Calculated properties

When Hf6VSiC4 (P-6m2) is calculated with PET-OMat-S (machine-learned potential), the volume is 14.8 Å³/atom. When AuCuSn2 (P-3m1) is calculated with DFT (PBEsol), the density of states within about 0.2 eV of the Fermi level is 0.321 states/eV per atom. We ran DFT (PBEsol) on a free-standing 2D crystal of Cl5IPb3 and found that its lattice constant a is 7.502 Å, its mean distance to the nearest neighbour is 2.923 Å and its height between the outermost atoms is 3.445 Å. We ran DFT-LDA on GaInS6Y2 (P-6m2, No. 187) (at 4.5 GPa) and found that its volume is 21.6 Å³/atom. When As8Ge3Sn3 (R3, No. 146) (-3% uniaxial strain along [0001], other dimensions held) is calculated with DFT (PBE), the lowest optical phonon at the zone centre (negative if imaginary) is 31.85 cm⁻¹. We ran hybrid DFT (HSE06) on Ba6O2PbSn (P4/mmm, No. 123) and found that its calculated band gap is 0.00 eV. When GaInP2 (P3m1, No. 156) is calculated with PET-OMAD-S (machine-learned potential), the lowest optical phonon at the zone centre (negative if imaginary) is 56.36 cm⁻¹. When Ag2CdGeSe4 (I-42m, No. 121) is calculated with DFT (PBE), the bulk modulus is 47 GPa. When C2MoW (Pmm2, No. 25) (+1.12% shear strain between [100] and [010]) is calculated with DFT (PBEsol), the mean distance to the nearest neighbour is 2.177 Å, the shortest distance from Mo to its first shell of neighbours is 2.178 Å and the longest distance from Mo to its first shell of neighbours is 2.199 Å. We ran DFT (r2SCAN) on O5SnW (Amm2, No. 38) and found that its volume is 13.9 Å³/atom. We ran MACE-MPA-0 (machine-learned potential) on N4PbSi2 (I-42d, No. 122) and found that its elastic constant C44 is 82.17 GPa, its Poisson's ratio (Hill average) is 0.327, its longitudinal speed of sound in a polycrystal is 5.879 km/s, its transverse speed of sound in a polycrystal is 2.981 km/s and its elastic Debye temperature is 432.6 K. When 2H-copper gallium oxide (-0.8% biaxial strain in the (0001) plane) is calculated with DFT (PBE), the lattice constant a is 2.997 Å, the lattice constant c is 11.61 Å, the density is 6.078 g/cm³, the mean distance to the nearest neighbour is 1.909 Å, the shortest distance from Ga to its first shell of neighbours is 2.013 Å and the longest distance from Ga to its first shell of neighbours is 2.013 Å. Measurements on unstrained CuGaO2 (R-3m) find a density of 6.034 g/cm³ (X-ray). When CoFe2Pd2 (I4mm, No. 107) is calculated with DFT-LDA, the net magnetic moment is 1.59 μB/atom. We ran PBE+D3(BJ) on AlB5Sb6 (P-62m, No. 189) and found that its density is 4.941 g/cm³, its mean distance to the nearest neighbour is 2.184 Å, its lattice constant a is 6.635 Å, its lattice constant c is 7.154 Å and its mean distance from the Sb site to its first shell of neighbours is 2.165 Å. We ran DFT (PBEsol) on lead indium niobate (Amm2, No. 38) and found that its bulk modulus is 94 GPa. We ran PET-OMAD-S (machine-learned potential) on GaMgN4ScSn (Pm, No. 6) (+1.2% biaxial strain in the (100) plane) and found that its energy relative to the unstrained cell is 2.655 meV/atom and its mean in-plane stress, positive in tension is 2.645 GPa.